the study of doping limits (r²SCAN+rVV10, against HSE06's band edges) run on π-stannous sulfide (P2_13, cubic) finished: p-type pinning level E_pin − E_VBM = -0.05 eV, n-type doping limit below the CBM = 0.48 eV
the study of doping limits (r²SCAN+rVV10, against HSE06's band edges) run on Si2Te2SeS (C2) finished: p-type pinning level E_pin − E_VBM = -0.59 eV
the study of doping limits (r²SCAN+rVV10, against HSE06's band edges) run on ordered Mg0.2Cd0.8O (R-3m, rhombohedral) finished: p-type pinning level E_pin − E_VBM = 0.44 eV
the study of doping limits (r²SCAN+rVV10, against HSE06's band edges) run on MgSb2S4 (Pnma, orthorhombic) finished: p-type pinning level E_pin − E_VBM = 0.51 eV, n-type doping limit below the CBM = 0.37 eV, lower of the two doping limits, each measured into the gap from its band edge = 0.37 eV
the study of doping limits (r²SCAN+rVV10, against HSE06's band edges) run on Sb2TeSe2 (Pnma, orthorhombic) finished: p-type pinning level E_pin − E_VBM = -0.04 eV
the study of doping limits (r²SCAN+rVV10, against HSE06's band edges) run on Nd4PoTe5 (Pmc2_1, orthorhombic) finished: p-type pinning level E_pin − E_VBM = -0.24 eV, n-type doping limit below the CBM = -1.30 eV
the study of doping limits (r²SCAN+rVV10, against HSE06's band edges) run on Cd4OTe3 (I-42m, tetragonal) finished: p-type pinning level E_pin − E_VBM = 0.04 eV, n-type doping limit below the CBM = -1.14 eV
the study of doping limits (r²SCAN+rVV10, against HSE06's band edges) run on GeS2 (germanium disulphide) (P4_2/nmc, tetragonal) finished: p-type pinning level E_pin − E_VBM = -0.49 eV, n-type doping limit below the CBM = -0.21 eV, larger of the doping-limit offsets EC − E_lim(n) and E_lim(p) − EV = -0.21 eV
the study of doping limits (r²SCAN, against HSE06's band edges) run on GeSi7C8 (P63mc) finished: p-type pinning level E_pin − E_VBM = -0.50 eV, n-type doping limit below the CBM = -0.88 eV
the study of doping limits (r²SCAN, against HSE06's band edges) run on Li2CdGeO4 (Pmn21) finished: p-type pinning level E_pin − E_VBM = 1.48 eV, n-type doping limit below the CBM = 0.05 eV
the study of doping limits (r²SCAN+rVV10, against HSE06's band edges) run on Na3As (P63cm) finished: p-type pinning level E_pin − E_VBM = 0.04 eV, n-type doping limit below the CBM = -0.94 eV
the study of doping limits (r²SCAN+rVV10, against HSE06's band edges) run on ZnCd2TeSe2 (P3m1, trigonal) finished: p-type pinning level E_pin − E_VBM = -0.30 eV, n-type doping limit below the CBM = -0.48 eV
the study of doping limits (r²SCAN+rVV10, against HSE06's band edges) run on GeS (germanium(II) sulfide) (R-3m, rhombohedral) finished: p-type pinning level E_pin − E_VBM = -1.44 eV, n-type doping limit below the CBM = 0.58 eV
the study of doping limits (r²SCAN, against HSE06's band edges) run on PdMg2O4 (P1, triclinic) finished: p-type pinning level E_pin − E_VBM = 1.14 eV, n-type doping limit below the CBM = 0.29 eV, lower of the two doping limits, each measured into the gap from its band edge = 0.29 eV
the study of doping limits (r²SCAN+rVV10, against HSE06's band edges) run on InGaS2 (R3m) finished: p-type pinning level E_pin − E_VBM = -0.01 eV, n-type doping limit below the CBM = -0.27 eV, larger of the doping-limit offsets EC − E_lim(n) and E_lim(p) − EV = -0.01 eV
the study of doping limits (r²SCAN+rVV10, against HSE06's band edges) run on Ga3Rb (I-4m2, tetragonal) finished: p-type pinning level E_pin − E_VBM = -0.84 eV, n-type doping limit below the CBM = -0.29 eV